DFT results

Calculations on orthorhombic CoNiGe2 (Pmc21, No. 26) ((100) plane strained biaxially by +1.5%, remaining dimensions unchanged) with PBE yield an average nearest-neighbor distance of 2.363 angstrom, a d_min(Co–first shell) of 2.356 angstrom and a largest Co–ligand distance in the first coordination shell of 2.928 angstrom.
Calculations on TiMoN2 (P-3m1) (on the lattice of WMoN2) with PBEsol yield an average nearest-neighbor distance of 2.154 angstrom and an average of the 6 shortest interatomic distances from the Ti site of 2.142 angstrom.
Calculations on cubic K2SnBr6 (using the K2SeBr6 cell parameters) with PBE yield an average nearest-neighbor distance of 2.891 angstrom and an average of the 6 shortest interatomic distances from the Sn site of 2.637 angstrom.
With PBE, we obtain for BaRhAgAs2 (I-4m2) (+3% biaxial strain in the (001) plane, other dimensions held) an average nearest-neighbor distance of 2.810 angstrom, a d_min(As–first shell) of 2.605 angstrom and a largest As–ligand distance in the first coordination shell of 2.605 angstrom.
With PBEsol, we obtain for hexagonal LaFeNi4 (P-6m2, No. 187) ((0001) plane strained biaxially by +2.25%, remaining dimensions unchanged) an average nearest-neighbor distance of 2.528 angstrom, a d_min(Ni–first shell) of 2.446 angstrom and a largest Ni–ligand distance in the first coordination shell of 2.547 angstrom.
Calculations on Hg4Zn4S7Se (P3m1) (-4.5% uniaxial strain along [0001], other dimensions held) with PBE yield an average nearest-neighbor distance of 2.413 angstrom, a d_min(Zn–first shell) of 2.306 angstrom and a largest Zn–ligand distance in the first coordination shell of 2.453 angstrom.
Calculations on monoclinic HfTi2NbN4 (P2/m, No. 10) (+2.25% shear, axes [100] and [010]) with PBE yield an average nearest-neighbor distance of 2.154 angstrom, a d_min(Hf–first shell) of 2.205 angstrom and a largest Hf–ligand distance in the first coordination shell of 2.225 angstrom.
With PBE, we obtain for monoclinic CaMnTe2 (C2/m, No. 12) (uniaxially strained by -2.25% along [010], zero transverse strain) an average nearest-neighbor distance of 2.959 angstrom, a d_min(Mn–first shell) of 2.897 angstrom and a largest Mn–ligand distance in the first coordination shell of 2.972 angstrom.
Calculations on monoclinic HfPtPd2Ge2 (P2/m, No. 10) (+1.2% shear, axes [100] and [010]) with PBE yield an average nearest-neighbor distance of 2.655 angstrom, a d_min(Pd–first shell) of 2.537 angstrom and a largest Pd–ligand distance in the first coordination shell of 3.227 angstrom.
Calculations on LiCo2Sn (Fm-3m) (on the lattice of LiPd2Sn) with PBEsol yield an average nearest-neighbor distance of 2.708 angstrom and an average of the 8 shortest interatomic distances from the Co site of 2.708 angstrom.
With rev-vdW-DF2, we obtain for trigonal WTiS3Se (P3m1, No. 156) (using the WSnS3Se cell parameters) an average nearest-neighbor distance of 2.479 angstrom and an average of the 6 shortest interatomic distances from the Ti site of 2.454 angstrom.
With PBE, we obtain for tetragonal Ba2FeNbO6 (P4/mmm, No. 123) (+1.2% shear, axes [100] and [001]) an average nearest-neighbor distance of 2.154 angstrom, a d_min(O–first shell) of 1.972 angstrom and a largest O–ligand distance in the first coordination shell of 2.016 angstrom.
With PBEsol, we obtain for tetragonal Sr2MoO4 (I4/mmm, No. 139) (using the Sr2MnO4 cell parameters) an average nearest-neighbor distance of 2.055 angstrom and an average of the 6 shortest interatomic distances from the Mo site of 1.939 angstrom.
Calculations on a sheet of HfPtSe2Te2 (-1.5% biaxial strain in its plane) with LDA yield an average nearest-neighbor distance of 2.579 angstrom, an out-of-plane distance between the outermost atoms of 3.505 angstrom, a d_min(Te–first shell) of 2.641 angstrom and a largest Te–ligand distance in the first coordination shell of 2.896 angstrom.
Calculations on orthorhombic InAl2As2Sb (Imm2, No. 44) (using the GaAl2As2Sb cell parameters) with PBEsol yield an average nearest-neighbor distance of 2.470 angstrom and an average of the 4 shortest interatomic distances from the In site of 2.652 angstrom.
With PBE, we obtain for HfTaNbZrO8 (Cmm2) (on the lattice of HfTaNbTiO8) an average nearest-neighbor distance of 2.023 angstrom and an average of the 6 shortest interatomic distances from the Zr site of 2.108 angstrom.
Calculations on an atomically thin sheet of VNbS4 (+1% equibiaxial in-plane strain) with LDA yield an average nearest-neighbor distance of 2.358 angstrom, an out-of-plane distance between the outermost atoms of 3.063 angstrom, a d_min(V–first shell) of 2.338 angstrom and a largest V–ligand distance in the first coordination shell of 2.355 angstrom.
With PBE, we obtain for LiCaAlF6 (P-31c) (+2% biaxial strain in the (0001) plane, other dimensions held) an average nearest-neighbor distance of 1.923 angstrom, a d_min(F–first shell) of 1.842 angstrom and a largest F–ligand distance in the first coordination shell of 2.081 angstrom.
Calculations on orthorhombic Mo3ReS8 (Pmm2, No. 25) ((010) plane strained biaxially by +1.6%, remaining dimensions unchanged) with r²SCAN+D3(BJ) yield an average nearest-neighbor distance of 2.397 angstrom, a d_min(Re–first shell) of 2.366 angstrom and a largest Re–ligand distance in the first coordination shell of 2.400 angstrom.
With PBEsol, we obtain for orthorhombic SnSi2O6 (C222, No. 21) (using the GeSi2O6 cell parameters) an average nearest-neighbor distance of 1.634 angstrom and an average of the 4 shortest interatomic distances from the Sn site of 1.919 angstrom.
With PBE, we obtain for monoclinic Na2ZnSe2 (P21/c, No. 14) (using the Na2ZnS2 cell parameters) an average nearest-neighbor distance of 2.559 angstrom and an average distance from the Se site to its first coordination shell of 2.466 angstrom.
With PBEsol, we obtain for orthorhombic NaLiFe2F6 (Amm2, No. 38) (uniaxially strained by +2% along [001], zero transverse strain) an average nearest-neighbor distance of 2.078 angstrom, a d_min(Fe–first shell) of 2.051 angstrom and a largest Fe–ligand distance in the first coordination shell of 2.083 angstrom.
Calculations on monoclinic CdIn2SnSb4 (Cm, No. 8) ((001) plane strained biaxially by +1.5%, remaining dimensions unchanged) with PBEsol yield an average nearest-neighbor distance of 2.829 angstrom, a d_min(Cd–first shell) of 2.799 angstrom and a largest Cd–ligand distance in the first coordination shell of 2.872 angstrom.
Calculations on monoclinic Ta5MoC6 (C2/m, No. 12) (+5.4% shear, axes [010] and [001]) with PBEsol yield an average nearest-neighbor distance of 2.175 angstrom, a d_min(Mo–first shell) of 2.171 angstrom and a largest Mo–ligand distance in the first coordination shell of 2.249 angstrom.
With PBE+D3(BJ), we obtain for α-Bi2SeO5 ((001) plane strained biaxially by +1.6%, remaining dimensions unchanged) an average nearest-neighbor distance of 1.955 angstrom, a d_min(Se–first shell) of 1.712 angstrom and a largest Se–ligand distance in the first coordination shell of 1.750 angstrom.
With PBE, we obtain for monoclinic Pb3S2Se (C2/m, No. 12) (+3% shear, axes [001] and [010]) an average nearest-neighbor distance of 3.009 angstrom, a d_min(Se–first shell) of 3.067 angstrom and a largest Se–ligand distance in the first coordination shell of 3.113 angstrom.
With PBEsol, we obtain for an atomically thin sheet of InI (-1.6% equibiaxial in-plane strain) an average nearest-neighbor distance of 3.182 angstrom, an out-of-plane distance between the outermost atoms of 3.605 angstrom, a d_min(In–first shell) of 3.182 angstrom and a largest In–ligand distance in the first coordination shell of 3.344 angstrom.
Calculations on an atomically thin sheet of ordered Hf0.5Ti0.5Se2 (εxx = +4%, other strain components zero, x ∥ shortest lattice vector) with PBE yield an average nearest-neighbor distance of 2.611 angstrom, an out-of-plane distance between the outermost atoms of 3.102 angstrom, a d_min(Hf–first shell) of 2.663 angstrom and a largest Hf–ligand distance in the first coordination shell of 2.691 angstrom.
Calculations on tetragonal NbAs (I41md, No. 109) (using the NbP cell parameters) with PBE yield an average nearest-neighbor distance of 2.544 angstrom and an average of the 6 shortest interatomic distances from the As site of 2.544 angstrom.
Calculations on tetragonal CdAlS2F (P4/mmm, No. 123) (using the PbAlS2F cell parameters) with PBEsol yield an average nearest-neighbor distance of 2.316 angstrom and an average of the 22 shortest interatomic distances from the Cd site of 3.470 angstrom.
With r2SCAN, we obtain for kesterite Cu2ZnSnSe4 ((001) plane strained biaxially by -2.25%, remaining dimensions unchanged) an average nearest-neighbor distance of 2.403 angstrom, a d_min(Sn–first shell) of 2.554 angstrom and a largest Sn–ligand distance in the first coordination shell of 2.554 angstrom.
With PBE, we obtain for BaCo2SbAsO8 (R3) (on the lattice of BaCo2AsPO8) an average nearest-neighbor distance of 1.921 angstrom and an average of the 4 shortest interatomic distances from the Sb site of 1.908 angstrom.